First-principles data

When interstitial As in Al7BN8 (Cm) (an ordered alloy) is calculated with HSE06 (remark: a lower state may be missing; a charge may not be stable; the carriers may be the host's own; the host's gap may be too narrow; this method missed its lab check), the (2−/3−) defect level above the top of the valence band is 4.83 eV and the (2−/3−) defect level below the bottom of the conduction band is 0.23 eV.
When HfSb (Cmcm) (r2SCAN structure, axes a < b < c) is calculated with r²SCAN + SOC, the mean Fermi velocity vF is 2.71 ×10⁵ m/s.
We ran rev-vdW-DF2//r²SCAN+rVV10 on the reaction Ru(tmm)(CO)3 → RuC7H6O3(CH3)* (in which the surface's Si-C bond parts, with what it took from the surface in brackets; Ru(tmm)(CO)3 = tricarbonyl(trimethylenemethane)ruthenium) on amorphous SiO2 with 4.1 Si-CH3 per nm² (1.45 nm² cell) (remark: r2SCAN+rVV10 missed its lab check on barriers; may include the release of crowding strain; one patch of a glass that a learned potential made; the saddle may be that of another motion; the slab may have a lower form) and found that its surface reaction barrier starting from the adsorbed state is 3.39 eV and its ΔETS (vs. separated reactants) is 2.91 eV.
We ran r²SCAN+rVV10 on one CO2 molecule in hydrogenated amorphous silicon carbide (a-SiC:H, 42 at.% H, Si40C44H60 cell) (at one cell's lowest site, centred 1.94 Å from the nearest atom of the undisturbed glass, closest contact C to H 2.09 Å) (remark: not checked against measurements; the glass is a bond-switching model; for the intact gas, which may also react with the glass) and found that its ΔE_sol (free gas → dissolved state, negative if exothermic) is 0.45 eV and its zero-point vibrational energy (ZPVE) correction to the solution energy is 0.04 eV.